Calculated properties

## Ti$_{2}$Pd$_{2}$Au intermetallic (space group Cmcm)
r2SCAN meta-GGA results
volume: 15.9 Å³/atom

## Ir$_{9}$In$_{5}$B$_{4}$ (iridium indium boride) (space group P$\bar{6}$2m)
r2SCAN meta-GGA results
volume: 15.6 Å³/atom

## Bi$_{5}$V$_{2}$O$_{12}$ (bismuth vanadium oxide) (space group C2)
r2SCAN+U results
volume: 14.2 Å³/atom

## As8S3 (space group R32)
r2SCAN meta-GGA results
volume: 31.9 Å³/atom

## Mg1 Mn1 Ni1 O12 Ti4 Zn1 (space group P1)
spin-polarised G0W0@HSE06 results
margin from the conduction edge up to the lowest empty d level by G0W0 from HSE06: 0.00 eV

## cubic perovskite potassium magnesium hydride
r2SCAN meta-GGA results
density: 1.73 g/cm³
energy above competing phases: -17 meV/atom
cohesive energy: 2.27 eV/atom

## γ′-Fe4N (space group Pm-3m)
r2SCAN meta-GGA results
largest atomic moment: 3.13 μB
magnetisation: 2.33 T
size of the spin polarisation at Fermi level: 61 %
lead of parallel spins over the best other order: 270 meV per magnetic atom
expt.: ordered moment = 2.01 μB (E2_1 cubic, for Fe, 3c site), saturation magnetisation = 1.75 T (293 K)

## K$_{2}$Ca$_{3}$I$_{8}$ (potassium calcium iodide) (space group C2/m)
HSE06 hybrid DFT results
computed band gap: 5.06 eV

## Pd$_{3}$Au$_{7}$ intermetallic (space group C2/m)
r2SCAN meta-GGA results
volume: 16.7 Å³/atom

## Al2SiO5 (space group Pnnm)
HSE06 hybrid DFT results
computed band gap: 6.83 eV
expt.: band gap = 9.2 eV (andalusite, 300 K, normal-incidence specular reflectance)

## RaPd$_{3}$P$_{2}$ (radium palladium phosphide) (space group C2/m)
HSE06 with spin-orbit coupling results
narrowing of HSE06's band gap by spin-orbit coupling: 0.00 eV

## Sc2Sb (space group P4/nmm)
r2SCAN meta-GGA results
remark: the magnetic order is undecided
largest atomic moment: 0.32 μB
magnetisation: 0.07 T
size of the spin polarisation at Fermi level: 11 %
lead of parallel spins over the best other order: 2 meV per magnetic atom